Simulation summary

Formula & Symmetry & Theory & Result & expt. \\
\hline
AlSnBrCl$_{4}$ & C2/m & r2SCAN+rVV10 & m$_{h}$* along b 0.74 mₑ; hole band mass in a direction inclined at 9° to [001] 1.5 mₑ; hole eff. mass (9° from bc-plane normal) 3.6 mₑ & - \\
CaMnF$_{4}$ & I4/mcm & r2SCAN+U & ab-plane hole mass 33 mₑ; hole mass parallel to the c-axis 6.7 mₑ & - \\
GaP & P42/mnm & r2SCAN & ab-plane hole mass 0.51 mₑ; hole mass parallel to the c-axis 0.98 mₑ & GaP (F-43m): hole mass = 0.67 m_e (300 K); GaP (zincblende, F-43m): hole mass = 0.5 m_e (300 K) \\
NaLiMoBr$_{6}$ & P$\bar{3}$1c & r2SCAN+U+rVV10 & ab-plane hole mass 2.4 mₑ; hole mass parallel to the c-axis 1.2 mₑ & - \\
ZnSnTeO6 & P-31c & r2SCAN & ab-plane hole mass 2.7 mₑ; hole mass parallel to the c-axis 2.3 mₑ & - \\
Cs$_{4}$CuP$_{2}$Cl$_{12}$ & C2/m & r2SCAN+rVV10 & m$_{h}$* along b 1.7 mₑ; hole effective mass m$_{h}$* at 18° from the (001) normal 4.1 mₑ; hole effective mass at 18° from the a axis 20 mₑ & - \\
K$_{2}$BaCeSe$_{4}$ & P2/m & r2SCAN+rVV10 & m$_{h}$* normal to the bc plane 0.65 mₑ; m$_{h}$* along b 1.6 mₑ; hole mass parallel to the c-axis 2.3 mₑ & - \\
Cs$_{2}$MnV$_{2}$O$_{6}$Br$_{2}$ & Cmm2 & r2SCAN+U & hole mass parallel to the c-axis 7.9 mₑ; hole effective mass along the a axis 8.4 mₑ & - \\
Na3YI6 & C2 & r2SCAN+rVV10 & hole effective mass m$_{h}$* at 5° from the (001) normal 0.95 mₑ; hole effective mass at 5° from the a axis 2.5 mₑ; m$_{h}$* along b 3.4 mₑ & - \\
HoWB$_{4}$ & Pbam & r2SCAN & hole mass parallel to the c-axis 0.15 mₑ; hole effective mass along the a axis 0.87 mₑ; m$_{h}$* along b 2.3 mₑ & - \\
C$_{3}$H$_{3}$O$_{3}$N$_{2}$Br & P2$_{1}$/m & r2SCAN+rVV10 & hole mass parallel to the c-axis 1.7 mₑ; m$_{h}$* along b 2.4 mₑ & - \\
CsPuGeS$_{3}$ & P2$_{1}$/m & r2SCAN+rVV10 & m$_{h}$* along b 5.2 mₑ; m$_{h}$* along [101] 49 mₑ & - \\
Tl$_{2}$PbNpS$_{4}$ & P2/m & r2SCAN+rVV10 & m$_{h}$* along b 0.26 mₑ; hole effective mass along a direction 2° from [101] 0.30 mₑ; hole effective mass along a direction 6° from [10$\bar{1}$] 1.9 mₑ & - \\
ZnTcF$_{6}$ & R$\bar{3}$ & r2SCAN & ab-plane hole mass 7.0 mₑ; hole mass parallel to the c-axis 4.4 mₑ & - \\
La$_{3}$CI$_{5}$ & P$\bar{1}$ & r2SCAN+rVV10 & effective hole mass along a direction 13 degrees from the crystallographic b axis 0.56 mₑ; hole effective mass along a direction 26° from [10$\bar{1}$] 2.8 mₑ; hole eff. mass (13° from bc-plane normal) 4.9 mₑ & - \\
Ca$_{6}$VN$_{5}$ & P6$_{3}$/mcm & r2SCAN & ab-plane hole mass 10 mₑ; hole mass parallel to the c-axis 0.63 mₑ & - \\